DFT results

Formula; Space group; System; Method; Remark; Heat of formation [eV per atom]
WMo2C3; Cm; -; optB88-vdW; doubtful: it includes the strain energy of another functional's geometry; -0.22
PbZn3Te4; R3m; -; r²SCAN+rVV10; -; -0.42
AuInPd2; P4/mmm; -; MS2; -; -0.41
GaAlB2N4; Cm; -; SevenNet-l3i5 (machine-learned potential); -; -0.76
Al6WO12; R-3; -; hybrid DFT (HSE06); doubtful: it includes the strain energy of another functional's geometry; -2.79
RbLiO; P4/nmm; -; RPA@r²SCAN; doubtful: it includes the strain energy of another functional's geometry; -1.55
Al3BP4; P63mc; -; DFT (r2SCAN); -; -0.54
NaAuSe; F-43m; -; rSCAN; -; -0.51
ZrPdNiGe; F-43m; -; mBEEF; -; -0.62
Ca2Pd3Ag; R-3m; -; DFT (PBEsol); -; -0.60
MgScB4; Pmma; 2 + 2 superlattice; DFT (PBEsol); -; -0.52
antiperovskite Cr3GaN; -; -; DFT (PBEsol); -; -0.37